Simulation summary

crystal & case & theory & remark & nuclear quadrupole coupling constant C_Q of ¹⁷O [MHz] & η$_{Q}$ \\
\hline
amorphous InGaZnO$_{4}$ & O atom (neighbours Ga at 1.84 Å (which has 4 O), In at 2.12 Å (5 O), In at 2.16 Å (5 O); 3.27 Å from the defect) at an O vacancy holding one H (charge -1; as H on metal; the missing O was bonded to 3 In and 1 Ga; nearest metals Ga at 1.5 Å, Zn at 1.9 Å, Ga at 2.2 Å, Zn at 3.2 Å and Ga at 3.3 Å) & LAK on r²SCAN geometries & such values missed their lab check; a learned potential made the glass; metals trap two of the electrons, and in HSE06 such forms are almost never as stable as charge +1 & 4.73 & 0.34 \\